{"compound": "decomposition of surface-bound MoF5 to surface-bound MoF4 and F on Mo(110) with 23.2 coadsorbed B atoms per nm²", "system": "in-plane cell area 1.12 nm²", "method": "r²SCAN+rVV10//rev-vdW-DF2", "remark": "the same calculation in rev-vdW-DF2 missed its lab check on clean surfaces' barriers; an adsorbed state may be short-lived; a ligand has nearly left the adsorbed molecule; the saddle has no imaginary mode on a rigid slab", "reverse activation barrier from the separately adsorbed products [eV]": 1.48}